Formula & Space group & System & Method & Remark & Result & expt. \\
\hline
cubic MgNY$_3$ & #221 & - & PET-OMAD-S (machine-learned potential) & - & volume 22.2 Å³/atom & - \\
NbPt & Pmma & +1.8% shear strain between [010] and [001] & r²SCAN & - & lowest optical phonon at the zone centre (negative if imaginary) 83.93 cm⁻¹ & - \\
orthorhombic Al$_4$IrPd$_2$ & #65 & - & r2SCAN+SOC & - & density of states within about 0.2 eV of the Fermi level 0.281 states/eV per atom & - \\
TiNbF6 & Fm-3m & - & WC & - & net magnetic moment 0.38 μB/atom & - \\
NaCaLaF6 & P3 & -2% biaxial strain in the (0001) plane & r2SCAN+SOC & - & energy relative to the unstrained cell 4.334 meV/atom; mean in-plane stress, positive in tension -2.660 GPa & - \\
trigonal Ca$_2$F$_2$S & #164 & +1.5% shear strain between [0001] and [1-100] & vdW-DF2 & - & lowest optical phonon at the zone centre (negative if imaginary) 146.4 cm⁻¹ & - \\
orthorhombic ordered AlP$_{0.25}$As$_{0.25}$Sb$_{0.5}$ & #38 & - & r²SCAN & - & mean electron effective mass 0.22 m_e & - \\
zinc blende magnesium monosulfide & - & - & PET-MAD-S 1.6 (machine-learned potential) & - & longitudinal speed of sound in a polycrystal 6.440 km/s; transverse speed of sound in a polycrystal 3.167 km/s; elastic Debye temperature 374.0 K & - \\
monoclinic ordered Al$_{0.5}$In$_{1.5}$S$_3$ & #8 & - & PET-OMat-S+D3(BJ) (machine-learned potential) & - & bulk modulus 22 GPa & - \\
hexagonal Cu$_6$InSb & #187 & - & OFR2 & doubtful: it includes the strain energy of another functional's geometry & formation energy 0.04 eV/atom & - \\
monoclinic HgLi$_2$S$_3$SiTe & #8 & - & MACE-MPA-0 (machine-learned potential) & - & volume 23.5 Å³/atom & - \\
monoclinic AuRbSeTe$_2$ & #15 & - & GGA-PBEsol & doubtful & mean electronic relative permittivity 14.36; long-wavelength refractive index (mean over directions) 3.790 & - \\
tetragonal AlInMgSe$_4$ & #82 & +1.5% biaxial strain in the (110) plane & r2SCAN+D3(BJ) & - & calculated band gap 2.31 eV & - \\
hexagonal BaBiRb & #194 & - & HSE & - & density 5.607 g/cm³; mean distance to the nearest neighbour 3.666 Å; lattice constant a 6.213 Å; lattice constant c 7.651 Å; mean distance from the Bi site to its 11 nearest neighbours 3.891 Å & - \\
orthorhombic Cu$_2$S$_4$SiZn & #31 & - & r²SCAN & - & formation energy -0.70 eV/atom & - \\
monoclinic BiInS & #12 & - & BEEF-vdW & - & calculated band gap 0.65 eV & - \\
bixbyite indium sesquioxide & - & +1.2% biaxial strain in the (001) plane & GGA-PBEsol & - & energy relative to the unstrained cell 2.761 meV/atom; mean in-plane stress, positive in tension 2.781 GPa & - \\
Ta & Im-3m & +1% uniaxial strain along [001] & HISS+SOC & - & calculated band gap 0.00 eV & unstrained Ta (Im-3m): band gap 0 eV (a metal, no gap) \\
CaSn2Se2S & Amm2 & - & r²SCAN & doubtful: the cell and its end members may not have kept one structure & energy of mixing from CaSn2S3 and CaSn2Se3 in the I4/mmm structure 5.719 meV/atom & - \\
orthorhombic Ca$_2$Cl$_5$Rb & #71 & - & GGA-PBEsol & doubtful & hole mass (harmonic mean over directions) 2.180 m_e & - \\
SrScAlTeSe3 & Aem2, no. 39 & - & r²SCAN & - & density 4.162 g/cm³; mean distance to the nearest neighbour 2.579 Å; lattice constant a 6.745 Å; lattice constant b 11.36 Å; lattice constant c 10.92 Å; mean distance from the Sc site to its 4 nearest neighbours 2.654 Å & - \\
tetragonal Ti$_2$W & #139 & -3% biaxial strain in the (001) plane & EAM (force field) & doubtful: it relaxed to a cell whose proportions differ from the given one's by over 8% & lowest optical phonon at the zone centre (negative if imaginary) 157.3 cm⁻¹ & - \\
tetragonal NiPZn & #139 & on the lattice of MgNiP & LDA & - & density of states within about 0.2 eV of the Fermi level 0.366 states/eV per atom & - \\
tetragonal GaNb$_2$ & #139 & - & MS-PBEl & - & volume 17.0 Å³/atom & - \\